Computed values

HSEsol run on GaTi2C MAX phase, vanadium replacing Ti, 1 out of 16 finished: average DOS within approximately ±0.4 eV of the Fermi level = 0.262 states/eV per atom
LDA run on AlBaGe (P-6m2) finished: average DOS within approximately ±0.4 eV of the Fermi level = 0.526 states/eV per atom
r2SCAN+SOC run on Au5InSb2 (P21/m), point defect Pb_In, 1 out of 4 finished: average DOS within approximately ±0.4 eV of the Fermi level = 0.354 states/eV per atom
vdW-DF-cx run on Zr6MnIn2 (P-62m) finished: average DOS within approximately ±0.4 eV of the Fermi level = 1.053 states/eV per atom
HSE06 run on NbPd12Sn3 (P4/mmm), neutral Sn-on-Pd antisite (site 2 of 5), 32-atom cell finished: average DOS within approximately ±0.4 eV of the Fermi level = 0.371 states/eV per atom
PBEsol run on NiCoMo2 (P4/mmm), neutral point defect V_Co, 32 atoms per supercell finished: average DOS within approximately ±0.4 eV of the Fermi level = 0.890 states/eV per atom, spin polarization near EF = 0.91 %, cell spin magnetic moment = 0.378 μB, maximum local spin moment = 0.132 μB
PBEsol run on Y7Pd2Se2 (Imm2) finished: average DOS within approximately ±0.4 eV of the Fermi level = 0.925 states/eV per atom
r2SCAN+SOC run on WAlO4 (Cmmm), Lu substituting for W, 12.5% Lu finished: average DOS within approximately ±0.4 eV of the Fermi level = 0.056 states/eV per atom